DFT results

| Formula | Space group | System | Method | Remark | Result |
|---|---|---|---|---|---|
| cubic iridium | Fm-3m | substrate-free layer, 3.11 nm thick, parallel to the (111) plane, 14 atomic layers thick, top surface covered by an ordered hydrogen overlayer at 7.8 atoms nm⁻², T = 300 K, current ∥ [10-1] | DFT-r2SCAN | not checked against measurements | width-normalized ballistic conductance 60.0 G₀/nm; Sharvin conductance per unit area 1.49 ×10¹⁵ S/m²; ballistic G/A as a fraction of the bulk value 0.744; conductivity ratio σ/σ_bulk assuming equal, constant relaxation times 0.561; ballistic conductance normalized to the clean-film value in the same crystallographic direction 0.850 |
| hexagonal ruthenium | P6_3/mmc | substrate-free layer, 0.21 nm thick, parallel to the (0001) plane, 1 atom thick, at 300 K, current in the [11-20] direction | PBEsol on rescaled r2SCAN geometries | not checked against measurements | ballistic electrical conductance per unit width with a rigid -0.2 eV shift of the Fermi level 10.6 G₀/nm; ballistic electrical conductance per unit width with a rigid -0.1 eV shift of the Fermi level 10.5 G₀/nm; ballistic electrical conductance per unit width with a rigid +0.1 eV shift of the Fermi level 10.1 G₀/nm; ballistic electrical conductance per unit width with a rigid +0.2 eV shift of the Fermi level 9.94 G₀/nm |
| cubic cobalt disilicide | Fm-3m | substrate-free layer, 3.1 nm thick, parallel to the (100) plane, 23-atomic-layer slab, Si termination on both surfaces, 300 K, current ∥ [011] | PBEsol on rescaled r2SCAN geometries | not checked against measurements | ballistic electrical conductance per unit width with a rigid -0.2 eV shift of the Fermi level 35.2 G₀/nm; ballistic electrical conductance per unit width with a rigid -0.1 eV shift of the Fermi level 33.0 G₀/nm; ballistic electrical conductance per unit width with a rigid +0.1 eV shift of the Fermi level 30.0 G₀/nm; ballistic electrical conductance per unit width with a rigid +0.2 eV shift of the Fermi level 27.3 G₀/nm |
| cubic nickel monoaluminide | Pm-3m | substrate-free layer, 1.07 nm thick, parallel to the (111) plane, 13-atomic-layer slab, Al termination on both surfaces, ordered N overlayer adsorbed on the upper one at a coverage of 7.1 atoms/nm², 300 K, current ∥ [1-21] | PBEsol on rescaled r2SCAN geometries | not checked against measurements | width-normalized ballistic conductance 9.12 G₀/nm; Sharvin conductance per unit area 0.658 ×10¹⁵ S/m²; ballistic G/A as a fraction of the bulk value 0.627; conductivity ratio σ/σ_bulk assuming equal, constant relaxation times 0.400; ballistic conductance normalized to the clean-film value in the same crystallographic direction 0.964 |
| cubic copper | Fm-3m | substrate-free layer, 4.05 nm thick, parallel to the (110) plane, 32 ML, T = 300 K, I ∥ [001] | DFT-r2SCAN | not checked against measurements | width-normalized ballistic conductance 50.3 G₀/nm; Sharvin conductance per unit area 0.963 ×10¹⁵ S/m²; ballistic G/A as a fraction of the bulk value 0.870; conductivity ratio σ/σ_bulk assuming equal, constant relaxation times 0.798 |